Crystal, Symmetry, Case, Method, Remark, ¹⁷O A-tensor eigenvalue of smallest magnitude [MHz], Principal component of A(¹⁷O) with the second-largest magnitude [MHz], Principal component of A(¹⁷O) with the largest absolute value [MHz], Core-polarisation term of the isotropic ¹⁷O HFCC [MHz]
alpha-quartz SiO2, P3221, "Hf on Si's site next to a vacancy of O, charge -1, spin 1/2, about C1 symmetry, nucleus: O with 2 Si at 1.59 to 1.68 Å, 3.87 Å from the atom with the most spin", HSE, "a lower, rearranged state exists", -6.39, -7.06, -14.6, 1.56